{"compound": "Fr3FeF6", "space_group": "Fm-3m", "method": "r2SCAN+U", "distance to the convex hull [meV atom⁻¹]": 0.0, "ρ [g/cc]": 6.22, "energy of formation including the spin-orbit interaction [eV per atom]": -2.864}
{"compound": "Be4B", "space_group": "P4/nmm", "method": "DFT (r2SCAN)", "ε′(633 nm)": 0.29, "optical dielectric constant (imaginary part, 633 nm)": 7.6}
{"compound": "TbNiZn", "space_group": "P-62m", "method": "DFT (r2SCAN)", "bandwidth of hyperbolic dispersion [eV]": 0.00, "mean interband ε″ (800–2500 nm)": 44}
{"compound": "NiSiAsP2", "space_group": "Cm", "method": "DFT (r2SCAN)", "Ni 3d projected DOS at the Fermi level (states/eV per Ni atom)": 0.53, "Si 3p projected DOS at the Fermi level (states/eV per Si atom)": 0.11, "As 4s projected DOS at the Fermi level (states/eV per As atom)": 0.074, "As 4p projected DOS at the Fermi level (states/eV per As atom)": 0.21, "P 3p projected DOS at the Fermi level (states/eV per P atom)": 0.16}
{"compound": "YHO (yttrium hydride oxide)", "space_group": "R-3m", "method": "DFT (r2SCAN)", "average volume per atom [A^3/atom]": 12.6}
{"compound": "LaMg2Sn", "space_group": "P4/mmm", "method": "DFT (r2SCAN)", "shear modulus [GPa]": 36.0, "elastic modulus [GPa]": 86.2, "lateral contraction ratio ν": 0.20, "ρ [g/cc]": 4.73, "K [GPa]": 46.4, "universal anisotropy factor AU": 0.48}
{"compound": "Fe4CuZn4", "space_group": "I4/mmm", "method": "DFT (r2SCAN)", "Fe 3d projected DOS at the Fermi level (states/eV per Fe atom)": 0.58, "Cu 3d projected DOS at the Fermi level (states/eV per Cu atom)": 0.084, "Zn 3d projected DOS at the Fermi level (states/eV per Zn atom)": 0.010}
{"compound": "CoMgO4Pd", "space_group": "Imma", "method": "r2SCAN+U", "hole effective mass along [100] [m₀]": 0.77, "b-axis hole mass mh,b [m₀]": 21}
{"compound": "F8HgRb3Tl3", "space_group": "R-3m", "method": "r2SCAN shifted to the HSE06 gap", "refractive index for 589 nm light polarised normal to the c axis": 1.70, "refractive index nc at 589 nm": 1.71}
{"compound": "Al3Cr2O12Y3", "space_group": "Ia-3d", "method": "r2SCAN+U", "size of the O NMR quadrupolar coupling CQ [MHz]": 2.05, "highest NQR transition frequency for O [MHz]": 0.561}
{"compound": "InNaPo2", "space_group": "I4/mcm", "method": "r2SCAN+rVV10", "m* of holes parallel to the (001) plane [m₀]": 0.47, "c-axis hole effective mass [m₀]": 1.5}
{"compound": "ScTi2V", "space_group": "P4/mmm", "method": "DFT (r2SCAN)", "ρλ product along the least favorable axis [×10⁻¹⁶ Ω m²]": 19.6, "spin polarization of the current [%]": 62}
{"compound": "Cu5Pd2Pt", "space_group": "I4/mmm", "method": "DFT (r2SCAN)", "colour parameter L*": 84, "a* (CIELAB colour)": 0.00, "yellowness (b*)": 7, "C*ab": 7}
{"compound": "Pd2Pt3V3", "space_group": "Immm", "method": "DFT (r2SCAN)", "magnetic moment per atom [μB per atom]": 0.00}
{"compound": "HfRhCu4", "space_group": "F-43m", "method": "DFT (r2SCAN)", "density of states at the Fermi level [per eV per atom]": 0.74}
{"compound": "SrSc2O4 (strontium scandate)", "space_group": "Cmcm", "method": "hybrid DFT (HSE06)", "computed Eg (direct) [eV]": 4.57, "computed SOC-corrected band gap [eV]": 4.47}
{"compound": "MnRhTaTi", "space_group": "P4mm", "method": "DFT (r2SCAN)", "formation energy per atom [eV per atom]": -0.41}
{"compound": "BrClHSc", "space_group": "P-6m2", "method": "r2SCAN+rVV10", "electron band mass [m₀]": 4.50}
{"compound": "HfRh2Sb2Zr", "space_group": "Pm", "method": "DFT (r2SCAN)", "antimony 5s occupation number per atom": 1.5, "Sb 5s-band center vs. VBM (occupied states) [eV]": -10.07, "antimony 5p occupation number per atom": 3.6, "Sb 5p-band center vs. VBM (occupied states) [eV]": -3.40}
{"compound": "Pt3Y2Zn", "space_group": "Fmmm", "method": "DFT (r2SCAN)", "mean interband ε″ (800–2500 nm)": 30}
{"compound": "InLaPtRh", "space_group": "P-3m1", "method": "DFT (r2SCAN)", "bandwidth of hyperbolic dispersion [eV]": 0.00, "mean interband ε″ (800–2500 nm)": 41}
{"compound": "AsAuCsS3", "space_group": "C2/m", "method": "r2SCAN+rVV10", "avg. Bader vol. (Cs) [Å3]": 35.9, "avg. Bader vol. (Au) [Å3]": 28.9, "avg. Bader vol. (As) [Å3]": 15.5, "avg. Bader vol. (S) [Å3]": 29.6}
{"compound": "BaAu4As2", "space_group": "C2/m", "method": "r2SCAN+rVV10", "remark": "elastically unstable", "C46 [GPa]": 3.0}
{"compound": "Ge4La2Rh3Sn", "space_group": "P-4m2", "method": "DFT (r2SCAN)", "average Bader charge of La [e]": 1.56, "average Bader charge of Rh [e]": -0.88, "average Bader charge of Sn [e]": 0.14, "average Bader charge of Ge [e]": -0.16}